Computed values

CoPtSi2 (Pmn21), (100) surface, 8.6 Å film
functional: PBEsol
mean density of states in a window of roughly ±0.2 eV centred on E_F: 0.516 states/eV per atom

monoclinic NbZrHfS₆ (Cm, monoclinic), 2D form, 1 layer
functional: PBE
mean density of states in a window of roughly ±0.2 eV centred on E_F: 0.348 states/eV per atom

InAl4 (I4/mmm), (110) surface, 6.3 Å film
functional: PBEsol
remark: doubtful
mean density of states in a window of roughly ±0.2 eV centred on E_F: 0.467 states/eV per atom

tetragonal Ni₂BaPAs(100) (I4mm, tetragonal), 7.9 Å film
functional: PBEsol
mean density of states in a window of roughly ±0.2 eV centred on E_F: 0.836 states/eV per atom

tetragonal MoGeSi(110) (I4mm, tetragonal), 7.0 Å film
functional: PBEsol
mean density of states in a window of roughly ±0.2 eV centred on E_F: 0.718 states/eV per atom

α′-CoFe(110), 4.0 Å film
functional: PBE
mean density of states in a window of roughly ±0.2 eV centred on E_F: 0.792 states/eV per atom
degree of spin polarisation around E_F: -57.61 %
largest local magnetic moment (spin contribution): 2.871 μ_B

monoclinic GeSiC(010) (C2/m, monoclinic), 3.4 Å film
functional: PBE
remark: doubtful
mean density of states in a window of roughly ±0.2 eV centred on E_F: 0.178 states/eV per atom

rhombohedral Pt₃SrBa₂Sb₃(101̄0) (R32, rhombohedral), 4.5 Å film
functional: optB88-vdW
remark: doubtful
mean density of states in a window of roughly ±0.2 eV centred on E_F: 0.224 states/eV per atom

B2 RhFe(110), 12.8 Å film
functional: PBEsol
mean density of states in a window of roughly ±0.2 eV centred on E_F: 0.921 states/eV per atom
degree of spin polarisation around E_F: -70.38 %
largest local magnetic moment (spin contribution): 3.242 μ_B

rhombohedral CrCuSe₂(112̄0) (R3m, rhombohedral), 3.6 Å film
functional: PBE
mean density of states in a window of roughly ±0.2 eV centred on E_F: 0.411 states/eV per atom
degree of spin polarisation around E_F: 100 %
largest local magnetic moment (spin contribution): 3.358 μ_B

orthorhombic VTiO₄(100) (Cmmm, orthorhombic), 12.9 Å film
functional: PBE
mean density of states in a window of roughly ±0.2 eV centred on E_F: 0.278 states/eV per atom
degree of spin polarisation around E_F: 99.59 %
largest local magnetic moment (spin contribution): 0.944 μ_B

W4Mo (Fmmm), (010) surface, 4.5 Å film
functional: r2SCAN
remark: doubtful
mean density of states in a window of roughly ±0.2 eV centred on E_F: 0.964 states/eV per atom

hexagonal Zn₃Li(0001) (P6₃/mmc, hexagonal), 4.4 Å film
functional: PBE
mean density of states in a window of roughly ±0.2 eV centred on E_F: 0.431 states/eV per atom

monoclinic MoP₄(001) (C2/c, monoclinic), 10.8 Å film
functional: PBEsol
mean density of states in a window of roughly ±0.2 eV centred on E_F: 0.297 states/eV per atom

rhombohedral In (R3̄m, rhombohedral)
functional: PW91
mean density of states in a window of roughly ±0.2 eV centred on E_F: 0.421 states/eV per atom
average Fermi velocity: 14.53 10⁵ m/s

IrCo5 (Cmmm), (010) surface, 21.0 Å film
functional: PBEsol
mean density of states in a window of roughly ±0.2 eV centred on E_F: 1.481 states/eV per atom
degree of spin polarisation around E_F: -31.79 %
largest local magnetic moment (spin contribution): 1.762 μ_B

WCSe (Pmn21), sheet, 1 layer
functional: LDA
mean density of states in a window of roughly ±0.2 eV centred on E_F: 0.470 states/eV per atom

SrPd2As2 (P4/nmm), (100) surface, 9.0 Å film
functional: WC
mean density of states in a window of roughly ±0.2 eV centred on E_F: 0.544 states/eV per atom

tetragonal Co₂LaB₂ (I4/mmm, tetragonal)
functional: PBEsol
mean density of states in a window of roughly ±0.2 eV centred on E_F: 0.429 states/eV per atom

rutile VO₂(001), 7.0 Å film
functional: PBEsol
mean density of states in a window of roughly ±0.2 eV centred on E_F: 0.476 states/eV per atom
degree of spin polarisation around E_F: 80.20 %
largest local magnetic moment (spin contribution): 0.913 μ_B

NbC, (0001)-oriented film, about 9 Å thick, with In for the outermost Nb
functional: PBEsol
mean density of states in a window of roughly ±0.2 eV centred on E_F: 0.184 states/eV per atom

RuCoNiAl6 (P3m1), (11-20) surface, 6.0 Å film
functional: PBEsol
remark: doubtful
mean density of states in a window of roughly ±0.2 eV centred on E_F: 0.534 states/eV per atom

VTaTe4 (P2/m), sheet, 1 layer
functional: LDA
mean density of states in a window of roughly ±0.2 eV centred on E_F: 0.680 states/eV per atom
degree of spin polarisation around E_F: -5.48 %
largest local magnetic moment (spin contribution): 0.899 μ_B

MnCrGe2 (Fm-3m), (110) surface, 6.2 Å film
functional: LDA
mean density of states in a window of roughly ±0.2 eV centred on E_F: 0.913 states/eV per atom
degree of spin polarisation around E_F: -17.96 %
largest local magnetic moment (spin contribution): 1.978 μ_B